Relaxed structures from a DFT study of these cases:
- tricarbonyl(trimethylenemethane)ruthenium adsorbed on a full inhibitor layer of (dimethylamino)dimethyl(octyl)silane (bound by SiMe2(nOct)(NMe2) → SiC12H28N* + ½ H2; 1.1 per nm²) on bare TiN(100)
- the reaction Ru(tmm)(CO)3 → Ru(tmm)(CO)2* + CO* (Ru(tmm)(CO)3 = tricarbonyl(trimethylenemethane)ruthenium) at a full inhibitor layer of (dimethylamino)dimethyl(octyl)silane (bound by SiMe2(nOct)(NMe2) → SiC12H28N* + ½ H2; 1.1 per nm²) on bare TiN(100)
- tricarbonyl(trimethylenemethane)ruthenium adsorbed on a full inhibitor layer of (dimethylamino)dimethyl(octyl)silane (bound by SiMe2(nOct)(NMe2) → SiC12H28N* + ½ H2; 1.1 per nm²), less one molecule per cell, on bare TiN(100)

They can include metastable forms and reference structures, such as a clean host or a free molecule. Learned potentials proposed many of the starting structures, and made any amorphous part.

A slab (C19H34N81O3RuSiTi80), relaxed in r2SCAN+rVV10 with the first 80 atoms held:
219
Lattice="13.3585 0 0 0 13.3585 0 0 0 25" pbc="T T F"
N 0 0 6
N 6.679 0 6
Ti 4.676 0.668 6
Ti 11.355 0.668 6
N 2.672 1.336 6
N 9.351 1.336 6
Ti 0.668 2.004 6
Ti 7.347 2.004 6
N 5.343 2.672 6
N 12.023 2.672 6
Ti 3.34 3.34 6
Ti 10.019 3.34 6
N 1.336 4.008 6
N 8.015 4.008 6
Ti 6.011 4.676 6
Ti 12.691 4.676 6
N 4.008 5.343 6
N 10.687 5.343 6
Ti 2.004 6.011 6
Ti 8.683 6.011 6
N 0 6.679 6
N 6.679 6.679 6
Ti 4.676 7.347 6
Ti 11.355 7.347 6
N 2.672 8.015 6
N 9.351 8.015 6
Ti 0.668 8.683 6
Ti 7.347 8.683 6
N 5.343 9.351 6
N 12.023 9.351 6
Ti 3.34 10.019 6
Ti 10.019 10.019 6
N 1.336 10.687 6
N 8.015 10.687 6
Ti 6.011 11.355 6
Ti 12.691 11.355 6
N 4.008 12.023 6
N 10.687 12.023 6
Ti 2.004 12.691 6
Ti 8.683 12.691 6
Ti 0 0 8.112
Ti 6.679 0 8.112
N 4.676 0.668 8.112
N 11.355 0.668 8.112
Ti 2.672 1.336 8.112
Ti 9.351 1.336 8.112
N 0.668 2.004 8.112
N 7.347 2.004 8.112
Ti 5.343 2.672 8.112
Ti 12.023 2.672 8.112
N 3.34 3.34 8.112
N 10.019 3.34 8.112
Ti 1.336 4.008 8.112
Ti 8.015 4.008 8.112
N 6.011 4.676 8.112
N 12.691 4.676 8.112
Ti 4.008 5.343 8.112
Ti 10.687 5.343 8.112
N 2.004 6.011 8.112
N 8.683 6.011 8.112
Ti 0 6.679 8.112
Ti 6.679 6.679 8.112
N 4.676 7.347 8.112
N 11.355 7.347 8.112
Ti 2.672 8.015 8.112
Ti 9.351 8.015 8.112
N 0.668 8.683 8.112
N 7.347 8.683 8.112
Ti 5.343 9.351 8.112
Ti 12.023 9.351 8.112
N 3.34 10.019 8.112
N 10.019 10.019 8.112
Ti 1.336 10.687 8.112
Ti 8.015 10.687 8.112
N 6.011 11.355 8.112
N 12.691 11.355 8.112
Ti 4.008 12.023 8.112
Ti 10.687 12.023 8.112
N 2.004 12.691 8.112
N 8.683 12.691 8.112
Ti 4.682 0.664 10.237
Ti 11.361 0.667 10.218
N 2.68 1.33 10.245
N 9.351 1.342 10.232
Ti 0.674 1.997 10.223
Ti 7.342 2.047 10.208
N 12.019 2.672 10.239
Ti 3.363 3.329 10.241
Ti 9.995 3.352 10.225
N 1.341 4.001 10.236
Ti 6.026 4.687 10.245
Ti 12.688 4.671 10.218
N 4.012 5.348 10.247
N 10.678 5.344 10.246
Ti 2.005 6.008 10.222
Ti 8.656 5.997 10.234
N 6.675 6.684 10.247
N 13.356 6.675 10.235
Ti 11.353 7.34 10.219
N 2.667 8.011 10.242
N 9.341 8.014 10.245
Ti 0.669 8.679 10.219
Ti 7.308 8.689 10.233
N 12.023 9.349 10.234
Ti 3.373 10.005 10.239
Ti 10.024 10.022 10.216
N 1.342 10.683 10.243
N 8.013 10.688 10.241
Ti 5.988 11.32 10.223
Ti 12.682 11.361 10.221
N 10.686 12.026 10.228
Ti 2.03 12.68 10.237
Ti 8.689 12.697 10.217
N 0.011 13.355 10.237
N 6.683 13.357 10.235
N 5.347 2.675 10.256
N 8.01 4.017 10.256
Ti 4.682 7.375 10.255
N 5.341 9.35 10.286
N 4.011 12.021 10.251
Ti 0 0.004 12.233
Ti 6.688 0.004 12.213
Ti 2.684 1.331 12.244
Ti 9.368 1.342 12.215
Ti 12.026 2.669 12.23
Ti 1.322 3.995 12.225
Ti 10.68 5.336 12.24
Ti 13.343 6.669 12.227
Ti 9.367 8.013 12.228
Ti 12.02 9.347 12.223
Ti 1.318 10.693 12.227
Ti 8.027 10.691 12.225
Ti 10.691 12.025 12.232
N 7.369 1.983 12.267
N 5.992 4.699 12.317
Ti 3.99 5.319 12.257
Ti 6.671 6.732 12.33
N 4.628 7.328 12.326
Ti 2.645 8 12.268
N 7.389 8.719 12.323
N 3.277 9.995 12.318
N 6.069 11.379 12.322
Ti 4.028 12 12.348
N 4.692 0.671 12.366
N 11.36 0.668 12.379
N 0.669 1.996 12.384
Ti 5.375 2.676 12.351
N 3.339 3.331 12.39
N 10.019 3.338 12.395
N 12.687 4.669 12.39
N 1.984 5.992 12.355
N 8.687 6.017 12.379
N 11.35 7.346 12.389
N 0.644 8.68 12.353
N 10.023 10.019 12.378
N 12.691 11.35 12.38
N 2.001 12.684 12.381
N 8.695 12.703 12.368
Ti 8.009 4.004 12.459
Ti 5.333 9.393 12.717
C 4.61 10.694 14.443
H 7.428 1.161 14.493
H 4.867 5.548 14.537
O 6.677 7.031 14.501
C 5.982 8.024 14.534
H 10.692 11.525 14.548
O 4.223 11.851 14.493
N 6.113 2.793 14.615
C 7.326 3.704 14.563
H 3.195 4.864 14.559
O 2.259 7.83 14.719
H 3.691 1.431 14.819
H 12.735 12.812 14.797
H 5.755 0.711 14.928
H 7.037 4.703 14.903
H 1.516 0.526 14.955
H 8.364 12.494 14.964
H 10.51 0.609 15.082
C 6.543 1.455 15.067
H 12.784 1.926 15.127
H 1.766 3.017 15.12
C 4.122 5.002 15.125
C 3.257 8.318 15.074
H 8.068 3.327 15.281
H 8.48 10.777 15.359
C 10.35 11.867 15.54
Ru 4.837 9.141 15.619
C 8.841 11.773 15.631
Si 4.837 3.382 15.722
C 3.57 1.998 15.756
C 10.909 13.255 15.817
C 12.426 13.253 15.758
C 1.256 1.07 15.875
C 13.106 1.243 15.926
C 2.091 2.341 15.924
H 3.882 5.66 15.964
H 6.849 1.455 16.123
H 10.81 11.15 16.23
H 3.86 1.285 16.539
H 12.812 12.563 16.519
H 8.505 11.976 16.65
H 1.57 0.41 16.693
H 10.57 0.241 16.801
H 12.803 1.707 16.872
H 1.914 2.877 16.864
H 6.374 11.172 16.918
H 7.301 9.584 17.041
C 6.346 10.093 17.004
H 3.979 11.245 17.333
C 5.54 3.68 17.429
H 6.266 4.496 17.416
C 3.98 10.167 17.439
H 6.111 7.511 17.597
C 5.179 8.064 17.58
C 5.22 9.491 17.643
H 3.068 9.714 17.809
H 6.027 2.799 17.853
H 4.305 7.55 17.961
H 4.733 3.967 18.11

A slab (C19H34N81O3RuSiTi80), relaxed in r2SCAN+rVV10 with the first 80 atoms held:
219
Lattice="13.3585 0 0 0 13.3585 0 0 0 25" pbc="T T F"
N 0 0 6
N 6.679 0 6
Ti 4.676 0.668 6
Ti 11.355 0.668 6
N 2.672 1.336 6
N 9.351 1.336 6
Ti 0.668 2.004 6
Ti 7.347 2.004 6
N 5.343 2.672 6
N 12.023 2.672 6
Ti 3.34 3.34 6
Ti 10.019 3.34 6
N 1.336 4.008 6
N 8.015 4.008 6
Ti 6.011 4.676 6
Ti 12.691 4.676 6
N 4.008 5.343 6
N 10.687 5.343 6
Ti 2.004 6.011 6
Ti 8.683 6.011 6
N 0 6.679 6
N 6.679 6.679 6
Ti 4.676 7.347 6
Ti 11.355 7.347 6
N 2.672 8.015 6
N 9.351 8.015 6
Ti 0.668 8.683 6
Ti 7.347 8.683 6
N 5.343 9.351 6
N 12.023 9.351 6
Ti 3.34 10.019 6
Ti 10.019 10.019 6
N 1.336 10.687 6
N 8.015 10.687 6
Ti 6.011 11.355 6
Ti 12.691 11.355 6
N 4.008 12.023 6
N 10.687 12.023 6
Ti 2.004 12.691 6
Ti 8.683 12.691 6
Ti 0 0 8.112
Ti 6.679 0 8.112
N 4.676 0.668 8.112
N 11.355 0.668 8.112
Ti 2.672 1.336 8.112
Ti 9.351 1.336 8.112
N 0.668 2.004 8.112
N 7.347 2.004 8.112
Ti 5.343 2.672 8.112
Ti 12.023 2.672 8.112
N 3.34 3.34 8.112
N 10.019 3.34 8.112
Ti 1.336 4.008 8.112
Ti 8.015 4.008 8.112
N 6.011 4.676 8.112
N 12.691 4.676 8.112
Ti 4.008 5.343 8.112
Ti 10.687 5.343 8.112
N 2.004 6.011 8.112
N 8.683 6.011 8.112
Ti 0 6.679 8.112
Ti 6.679 6.679 8.112
N 4.676 7.347 8.112
N 11.355 7.347 8.112
Ti 2.672 8.015 8.112
Ti 9.351 8.015 8.112
N 0.668 8.683 8.112
N 7.347 8.683 8.112
Ti 5.343 9.351 8.112
Ti 12.023 9.351 8.112
N 3.34 10.019 8.112
N 10.019 10.019 8.112
Ti 1.336 10.687 8.112
Ti 8.015 10.687 8.112
N 6.011 11.355 8.112
N 12.691 11.355 8.112
Ti 4.008 12.023 8.112
Ti 10.687 12.023 8.112
N 2.004 12.691 8.112
N 8.683 12.691 8.112
N 0.004 0.001 10.235
N 6.681 0.004 10.235
Ti 4.682 0.685 10.235
Ti 11.363 0.668 10.216
N 2.677 1.342 10.243
N 9.352 1.338 10.236
Ti 0.674 2.003 10.223
Ti 7.341 2.031 10.215
N 12.019 2.677 10.243
Ti 3.363 3.342 10.238
Ti 9.996 3.356 10.226
N 1.334 4.007 10.245
Ti 6.03 4.656 10.221
Ti 12.673 4.699 10.244
N 4.009 5.344 10.24
Ti 1.986 6.013 10.225
Ti 8.701 6 10.249
N -0.001 6.678 10.23
N 6.685 6.678 10.244
Ti 4.67 7.34 10.224
Ti 11.346 7.336 10.243
N 2.666 8.014 10.242
N 9.347 8.011 10.237
Ti 0.651 8.663 10.23
Ti 7.37 8.681 10.225
N 5.347 9.346 10.24
Ti 3.337 10.019 10.217
Ti 10.024 9.998 10.232
N 1.335 10.684 10.243
N 8.018 10.686 10.243
Ti 6.008 11.352 10.217
Ti 12.69 11.357 10.223
N 4.008 12.028 10.239
N 10.687 12.02 10.24
Ti 2.006 12.698 10.22
Ti 8.684 12.688 10.222
N 5.347 2.673 10.254
N 8.014 4.012 10.255
N 10.683 5.343 10.283
N 12.022 9.346 10.257
Ti 2.677 1.338 12.242
Ti 9.364 1.333 12.22
Ti 12.04 2.663 12.235
Ti 1.334 4.004 12.236
Ti 6.683 6.692 12.229
Ti 2.671 8.018 12.236
Ti 5.342 9.354 12.231
Ti 1.345 10.691 12.235
Ti 8.009 10.688 12.238
Ti 4.009 12.021 12.231
Ti 10.679 12.024 12.242
Ti 6.679 13.349 12.224
Ti 13.356 13.349 12.236
N 7.362 1.979 12.281
N 5.991 4.702 12.295
Ti 3.997 5.35 12.255
N 2.015 6.007 12.347
Ti 13.357 6.663 12.346
N 11.355 7.35 12.3
N 0.687 8.702 12.338
Ti 12.042 9.396 12.299
N 10.015 10.042 12.346
N 4.684 0.665 12.386
N 11.358 0.667 12.368
N 0.67 2.001 12.373
Ti 5.36 2.68 12.357
N 3.34 3.337 12.382
N 10.01 3.321 12.38
N 12.694 4.652 12.379
Ti 10.664 5.294 12.385
N 8.662 6.001 12.384
N 4.678 7.357 12.378
Ti 9.358 8.031 12.359
N 7.33 8.692 12.36
N 3.34 10.022 12.383
N 6.01 11.355 12.385
N 12.695 11.358 12.38
N 2.011 12.692 12.381
N 8.684 12.695 12.371
Ti 7.986 3.995 12.46
Ru 11.457 7.538 14.447
H 7.368 1.254 14.536
H 10.752 4.474 14.488
H 3.158 4.991 14.475
N 6.032 2.87 14.612
C 7.247 3.782 14.564
H 4.818 5.686 14.604
C 0.079 6.898 14.595
C 9.502 8.198 14.63
H 3.587 1.516 14.72
H 10.356 11.515 14.683
H 1.394 0.535 14.843
H 12.54 12.754 14.772
H 6.948 4.791 14.875
C 10.585 5.477 14.913
H 10.368 0.66 15.026
H 5.702 0.793 14.97
H 12.643 1.898 15.043
H 1.599 3.043 15.047
C 12.181 9.156 15.03
H 8.118 12.617 14.991
C 6.479 1.549 15.099
C 4.046 5.095 15.11
H 9.514 5.625 15.065
H 7.972 3.435 15.313
O 0.914 6.888 15.416
O 8.79 8.541 15.499
O 12.699 10.019 15.609
C 3.437 2.059 15.668
Si 4.714 3.446 15.694
H 8.139 10.989 15.689
C 10.073 11.968 15.651
C 12.259 13.244 15.719
C 1.132 1.065 15.772
C 12.979 1.22 15.843
C 1.944 2.358 15.834
C 8.559 11.994 15.772
C 10.74 13.33 15.8
H 3.713 5.703 15.955
H 6.776 1.578 16.155
H 12.22 3.7 16.241
C 11.376 5.631 16.167
H 3.734 1.337 16.442
H 10.491 11.28 16.392
C 11.362 7.058 16.536
H 12.621 12.563 16.497
H 1.462 0.402 16.582
C 12.18 4.687 16.68
H 8.253 12.401 16.74
H 10.45 0.414 16.761
H 12.697 1.702 16.784
H 1.751 2.876 16.78
H 10.412 7.424 16.925
H 12.198 7.374 17.16
C 5.37 3.694 17.424
H 6.146 4.462 17.45
H 12.834 4.902 17.517
H 5.781 2.784 17.861
H 4.555 4.029 18.072
